Crystal & Symmetry & Functional & Remark & Enthalpy of formation [eV atom⁻¹] \\
\hline
ZnTiN₂ & I4₁/amd & TM & - & -0.82 \\
CsIn2P & I41/amd & SOGGA11 & doubtful: it includes the strain energy of another functional's geometry & 0.40 \\
TaNbCN & C2 & SevenNet-l3i5 (machine-learned potential) & - & -0.80 \\
MgCd₆Te₇ & R3m & DFT-r2SCAN & - & -0.63 \\